compound & symmetry & system & theory & result \\
\hline
trigonal MgCdZn$_4$Se$_6$ & P3m1 & -0.75% uniaxial deformation along [1$\bar{1}$00] & HSE06 & calculated smallest direct gap 1.966 eV; hole mass (harmonic mean over directions) 0.477 m_e; energy relative to the unstrained cell 0.341 meV/atom; uniaxial stress, positive in tension -0.500 GPa \\
triclinic C$_{14}$H$_{12}$O$_8$S$_4$ & P$\bar{1}$ & (001) biaxial strain, ε = +1% & HSE06+D3 & calculated smallest direct gap 1.780 eV \\
monoclinic YCuS$_2$ & C2/m & constrained to the YCuSe$_2$ lattice & HSE06 & calculated smallest direct gap 2.830 eV; shear modulus (Hill average) 27.63 GPa; Young's modulus (Hill average) 65.17 GPa; Poisson's ratio (Hill average) 0.179; longitudinal speed of sound in a polycrystal 4.300 km/s; transverse speed of sound in a polycrystal 2.688 km/s \\
NaZrPO5 & C2/c & +3.6% biaxial strain in the (001) plane, other dimensions held & DD-r2SCANH & calculated smallest direct gap 7.396 eV; median energy of the optical transitions 13.45 eV \\
PbBi2HfO6 & R3 & - & HSE06 & calculated smallest direct gap 3.574 eV \\
Ca4Zr3O10 & I4/mmm & - & RS-DDH & calculated smallest direct gap 5.891 eV; median energy of the optical transitions 10.47 eV \\
orthorhombic SrBiCuS$_2$Se & Cmcm & constrained to the SrYCuS$_2$Se lattice & WC & calculated smallest direct gap 1.482 eV \\
monoclinic C$_8$H$_6$S$_2$ & P2$_1$/c & -1.5% uniaxial deformation along [001] & HLE17 & calculated smallest direct gap 2.868 eV \\
SrAg2SeTe & P3m1 & +1.5% biaxial strain in the (10-10) plane & DD-PBE0 & calculated smallest direct gap 1.034 eV \\
tetragonal gallium vanadate (GaVO$_4$) & I4$_1$/a & - & r²SCAN & calculated smallest direct gap 2.892 eV \\
rhombohedral ordered Mg$_{0.5}$Zn$_{0.5}$S & R3m & - & evGW@r2SCAN & calculated smallest direct gap 4.527 eV \\
RbLi₂SbCl₆ & R3̄ & - & PBEsol & calculated smallest direct gap 3.246 eV \\